{"compound": "(010) PbCd₂ZnSe₄ surface", "space_group": "Cm", "system": "4.2 Å film", "method": "HSE06", "surface energy γ [J m-2]": 0.15}
{"compound": "Ti₂V₂C₃N", "space_group": "R3̄m", "system": "neutral vanadium vacancy (Vac(V)), 32-atom cell", "method": "r2SCAN", "mean outward relaxation of the nearest neighbours around the defect [Å]": 0.028, "largest atomic shift in the host crystal [Å]": 0.076}
{"compound": "Fe₇Ni", "space_group": "R3̄m", "system": "neutral Fe vacancy (VFe) (site 4 of 4), 32-atom cell", "method": "PBEsol", "N(E) within ~0.4 eV of EF [states/eV per atom]": 1.090, "degree of spin polarisation around EF [%]": -13.20, "total magnetization of the cell [μB]": 67.57, "maximum atom-resolved spin moment [μB]": 2.662}
{"compound": "Zr₄GaSi", "space_group": "I422", "system": "neutral Zr self-interstitial (Zrᵢ), 24-atom cell, from the pure elements", "method": "r²SCAN+D3(BJ)", "formation energy [eV]": 5.07}
{"compound": "Si₅C₃", "space_group": "P3m1", "system": "neutral C vacancy (VC) (site 2 of 3), 32-atom cell", "method": "r2SCAN", "N(E) within ~0.4 eV of EF [states/eV per atom]": 0.093}
{"compound": "Ta₄CoIr₃Ge₄", "space_group": "R3m", "method": "MACE-MPA-0 (machine-learned potential)", "average volume per atom [Å³/atom]": 18.2}
{"compound": "MgRh₂PtB", "space_group": "P4/mmm", "system": "Ga on the B site (GaB), 1 in 8", "method": "vdW-DF3-opt2", "remark": "doubtful: it includes the strain energy of another functional's geometry", "ΔE_sub [eV]": 1.48}
{"compound": "3R-LaCuO₂", "system": "Nb on the Cu site (NbCu), 1 in 8", "method": "BLYP", "remark": "doubtful: it includes the strain energy of another functional's geometry", "ΔE_sub [eV]": 1.38}
{"compound": "(101̄0) Ti₃TaSn₂ surface", "space_group": "P3̄m1", "system": "8.1 Å film", "method": "r²SCAN+SOC", "remark": "doubtful: it includes the strain energy of another functional's geometry", "surface energy γ [J m-2]": 1.76}
{"compound": "TiNiGe", "space_group": "Pnma", "system": "(010) surface, 7.4 Å film", "method": "LDA", "work function φ [eV]": 4.39}
{"compound": "Cd₂Hg₄Se₃Te₃", "space_group": "Cm", "system": "neutral Hg vacancy (VHg) (next to 1 Se and 3 Te), 36-atom cell, from the pure elements", "method": "rev-vdW-DF2", "formation energy [eV]": 1.52}
{"compound": "MoSTe", "space_group": "P3m1", "system": "Se on the S site (SeS) (site 1 of 3), 1 in 12", "method": "MS-B86bl", "remark": "doubtful: it includes the strain energy of another functional's geometry", "ΔE_sub [eV]": 0.09}